crystal & symmetry & functional & net magnetic moment [μB/atom] \\
\hline
Au₂SbI & P4/mmm & r²SCAN+rVV10 & 0.00 \\
TiTaN₃ (titanium tantalum nitride) & C2/m & DFT-r2SCAN & 0.00 \\